Calculations on CsSrCl3 (P213) with r2SCAN yield a modulus of rigidity of 10 GPa and an elastic modulus of 25 GPa.
Calculations on YBeGa (P-6m2) (no spin) with r2SCAN yield a modulus of rigidity of 64 GPa and an elastic modulus of 153 GPa.
Calculations on orthorhombic HfScSi (Fmmm, No. 69) with PBE yield a volume of 19.3 Å³/atom.
With HSE06, we obtain for monoclinic B2CdO4 (C2, No. 5) a volume of 10.9 Å³/atom.
With HSE06, we obtain for monoclinic Cl3LuNY (P21/m, No. 11) a formation energy per atom of -2.25 eV per atom.
With r²SCAN+U, we obtain for monoclinic F10Mn3Pd2 (P21/c, No. 14) a formation energy per atom of -2.34 eV per atom.
Calculations on hexagonal H5Sr3 (P63/mcm, No. 193) with r2SCAN yield a volume of 16.2 Å³/atom.
With PBEsol+DMFT at 600 K with a fixed double counting, paramagnetic, we obtain for hexagonal Li2Ni12P7 (P-6, No. 174) (double counting: fixed, kelvin: 600) an energy gap from paramagnetic DMFT of 0.0 eV, a DMFT mass enhancement of 1.3, a Sommerfeld constant per formula unit calculated within DMFT of 30.5 mJ/(mol K²), a largest screened local moment along one axis from paramagnetic DMFT of 0.1 μB and a max. local √⟨m_z²⟩ (DMFT) of 1.01 μB.
With r2SCAN, we obtain for hexagonal Ba5Cl2O9Ta2 (P63/mmc, No. 194) a net spin moment of 0.00 Bohr magnetons per atom.
With PBE, we obtain for orthorhombic AgInSe2 a volumetric mass density of 5.45 g cm⁻³, a cohesive energy Ec of 2.94 eV per atom and a total density of states (TDOS) at EF of 0.00 per eV per atom. As measured, AgInSe2 (I-42d) has a cohesive energy of 3.122 eV per atom (heat of atomization). As measured, AgInSe2 (chalcopyrite, I-42d) has a density of 5.82 g/cm³ (298 K).
With HSE06, we obtain for tetragonal BiCuOTe (P4/nmm, No. 129) a computed energy gap of 0.43 eV. In the lab, it shows a band gap of 0.4 eV (approximate value).
Calculations on NaAuTlAs (Ama2) (no spin) with r²SCAN+rVV10 yield a volume of 24.0 Å³/atom.
With r²SCAN+U, we obtain for Zn2Fe3O6 (C2/m) a net spin moment of 0.55 Bohr magnetons per atom.
With r2SCAN, we obtain for rhombohedral Ce3Np2O10 (R-3m, No. 166) a B0 of 200 GPa.
Calculations on orthorhombic BaIN2V (C2221, No. 20) with r²SCAN+rVV10 yield a B0 of 36 GPa.
Calculations on hexagonal F6RbSrY (P-6, No. 174) with r2SCAN yield an electronic contribution to the dielectric constant from r2SCAN of 2.35.